First-principles data

Within MACE-MPA-0 (machine-learned potential), monoclinic TaSi₅C₅Sn in Cm, #8 is found to have a cell volume per atom of 12.7 Å3/atom.